Calculated properties

[r²SCAN+rVV10] Ge2P2Se6 (space group No. 7): shortest P–Se distance = 2.18 angstrom, shortest Ge–Se distance = 2.57 angstrom
[DFT (r2SCAN)] Ca6IrSr2 (space group No. 225): shortest Ca–Ir distance = 2.77 angstrom, shortest Sr–Ca distance = 4.04 angstrom
[DFT (r2SCAN)] HfTa5W6 (space group No. 71): shortest Ta–W distance = 2.78 angstrom, shortest Hf–W distance = 2.83 angstrom
[DFT (r2SCAN)] InLaZn2 (space group No. 51): nearest-neighbour Zn–Zn distance = 2.63 angstrom, shortest Zn–In distance = 2.86 angstrom, shortest La–Zn distance = 3.10 angstrom
[DFT (r2SCAN)] Mn2Si (space group No. 189): shortest Mn–Si distance = 2.34 angstrom
[DFT (r2SCAN)] Ni4P4V3 (space group No. 6): shortest Ni–P distance = 2.19 angstrom, shortest V–P distance = 2.34 angstrom
[DFT (r2SCAN)] AgCIrSc2 (space group No. 123): shortest Ir–C distance = 1.92 angstrom, shortest Sc–C distance = 2.31 angstrom, shortest Sc–Ag distance = 3.00 angstrom
[DFT (r2SCAN)] La6InGa5 (space group Immm): shortest La–Ga distance = 3.25 angstrom, shortest La–In distance = 3.34 angstrom
[DFT (r2SCAN)] Ca2CoIn8 (space group No. 123): shortest Co–In distance = 2.71 angstrom, nearest-neighbour In–In distance = 2.88 angstrom, shortest Ca–In distance = 3.25 angstrom
[r²SCAN+rVV10] Ba2GaTe5Ti (space group No. 36): shortest Ga–Te distance = 2.57 angstrom, shortest Ti–Te distance = 2.73 angstrom, shortest Ba–Te distance = 3.45 angstrom
[r²SCAN+rVV10] AgBaInTe3 (space group No. 11): nearest-neighbour Ag–Ag distance = 2.83 angstrom, shortest Ag–Te distance = 2.84 angstrom, shortest In–Te distance = 2.87 angstrom, shortest Ba–Te distance = 3.51 angstrom
[r²SCAN+rVV10] MnNbS8Tl6 (space group No. 215): shortest Mn–S distance = 2.11 angstrom, shortest Nb–S distance = 2.28 angstrom, shortest Tl–S distance = 3.09 angstrom